Simulation summary

HSE gives monoclinic mercury(II) cyanamide (P21/c) a calculated Eg of 3.24 eV.
the Bethe-Salpeter equation (on r2SCAN's bands) predicts that tetragonal ordered Hf0.75Ti0.25O2 (I-42m) has a BSE binding energy of the lowest singlet exciton of 0.870 eV, a first bright exciton energy above S1 of 0.000 meV, a total oscillator strength per unit volume of the lowest-energy bright exciton of 0.14 per nm³, a lowest bright exciton oscillator strength for optimally polarised light of 0.2 per nm³ and an energy of the lowest singlet exciton relative to the lowest triplet of 116.5 meV.